Simulation summary

| Formula | Case | Method | Remark | Result |
|---|---|---|---|---|
| β-SiC | K incorporated on the C sublattice | G₀W₀@r²SCAN + r²SCAN relaxation energies | an unsure finite-size correction; not converged with the cell's size; not checked against measurements | transition level above valence band (+4/+3) 0.47 eV; transition level above valence band (+3/+2) 1.31 eV |
| amorphous InGaZnO_x (In/Ga/Zn molar ratio 1/3/6) | O atom (bonded to 2 Ga and 1 Zn; 2.74 Å from the defect) at an O vacancy (charge 0; the missing O was bonded to 1 Ga and 3 Zn; nearest metals Ga at 1.6 Å, Zn at 1.6 Å, Zn at 1.9 Å, Zn at 2.5 Å and Zn at 3.3 Å) | r2SCAN meta-GGA | such values missed their lab check; a learned potential made the glass; the sign means little, as η is near 1 | quadrupole coupling C_Q of ¹⁷O 4.61 MHz; field-gradient asymmetry η 0.96 |